[r2SCAN] θ-Al2O3 (C2/m), Cl on O's site next to a vacancy of O, in the lowest form on its migration path (remark: a rival form or path lies close; not checked against measurements): defect relaxation volume in charge state +1 at EF = E_VBM = 6.7 Å3, relaxation volume for q = +1, EF at the CBM = 13.9 Å3
[r2SCAN] 4H-SiC, S-F pair (S_C–F_i), in its lowest form at each charge (remark: not checked against measurements): defect relaxation volume in charge state -1 at EF = E_VBM = 18.7 Å3, relaxation volume for q = -1, EF at the CBM = 18.3 Å3, sensitivity of the defect formation energy to biaxial tensile strain in the (001) plane, charge state -1, electron chemical potential at the VBM = -454 meV/%, rate of change of the formation energy with uniaxial-stress tensile strain along [100], q = -1, Fermi energy at the valence band edge, lowest value over orientations = -190 meV/%, max ∂E_form/∂ε for [100] uniaxial stress, tension positive, maximum taken over orientations, charge state q = -1, εF = VBM = -166 meV/%